DFT results

At the PBEsol on HSE06 geometries level, the Zn-Mg pair (Zn_Ga–Mg_Ga) in wurtzite GaN (charge -1, spin 1/2, about C1 symmetry, nucleus: Ga with 4 N at 1.93 to 1.95 Å, 3.64 Å from the atom with the most spin) shows an e²qQ/h for ⁶⁹Ga of -5.79 MHz and a site spin magnetisation (Voronoi-cell integration) of -0.001 electrons.